We ran B3LYP-D4/C-PCM with no outer waters on aqueous [Ba(C6H5O7)(H2O)5]⁻ (distorted dodecahedral, singlet, ligand bound by 1 alcohol OH and 2 carboxyl O, protonated at coordinated alcohol O; ligand, in any protonation state: citrate) and found that its shortest bond length from Ba to the ligand's carboxyl O is 2.747 Å, its longest bond length from Ba to the ligand's carboxyl O is 2.799 Å, its bond length from Ba to the ligand's alcohol OH is 2.760 Å, its shortest bond length from Ba to water is 2.800 Å and its longest bond length from Ba to water is 2.850 Å.